Computed values

r²SCAN predicts that orthorhombic CaAu₂In₂ (space group Pnma) has a volume of 23.6 Å³/atom.
r²SCAN predicts that cubic PuHfF₆ (space group Fm-3m) has a volume of 22.2 Å³/atom.
r²SCAN+U+rVV10 gives tetragonal TlAgFeBr₄ (space group I-4) a volume of 32.8 Å³/atom.
r²SCAN predicts that TiRuRhPt (space group Pmmm) has a volume of 14.2 Å³/atom.